DFT results

Hf5Ti4 [P63/mcm, No. 193]; DFT (r2SCAN); maximum local magnetic moment 0.54 μB; Js 0.00 T; magnitude of the spin polarisation of the Fermi-level density of states 0.00 %; FM stabilisation energy against the most favourable competing order -5 meV per magnetic atom
InSn2ON3 [R-3m]; DFT (r2SCAN); V/N 13 A^3/atom
cubic TmAu(100) on top of tetragonal MgSb2O6(001), coincidence cell 2; r²SCAN+rVV10 with HSE06 band edges (remark: this method failed a lab check: a barrier's change between two metals on one substrate; 4f levels left out); Schottky barrier Φn 0.0385 eV; Schottky barrier Φp 3.23 eV
vertical PdS2/PtS2 heterostructure of monolayers; r²SCAN+rVV10 with HSE06 band edges; band offset CBM(top layer) − CBM(bottom layer) 0.197 eV